{"compound": "monoclinic Ru6SnTa5", "space_group": "P2/m", "system": "Ru-99 Mossbauer data", "method": "DFT-r2SCAN", "mean isomer shift against Ru metal [mm/s]": -0.15}
{"compound": "orthorhombic AuInPd3", "space_group": "Cmcm", "method": "DFT-r2SCAN", "nearest neighbours (Pd–In) [Å]": 2.75, "nearest neighbours (Pd–Au) [Å]": 2.77, "nearest neighbours (Pd–Pd) [Å]": 2.77}
{"compound": "monoclinic Ac2CrMgO6", "space_group": "P21/c", "method": "r2SCAN+U", "effective density of valence states at 300 K [per cm³]": 4.7e+20, "distance to the next valence band of its spin [eV]": 0.00, "distance to the valence top of the other spin [eV]": 0.66}
{"compound": "cubic NbRuZn4", "space_group": "F-43m", "method": "DFT-r2SCAN", "interband ε2 (0.5 eV)": 46, "interband ε2 (0.75 eV)": 25, "interband ε2 (1 eV)": 31, "interband ε2 (1.25 eV)": 18, "interband ε2 (1.5 eV)": 22, "interband ε2 (2 eV)": 34}